Formula, Symmetry, Theory, V/N [Å^3/atom]
TlCuThTe3, Cmcm, PBEsol, 30.8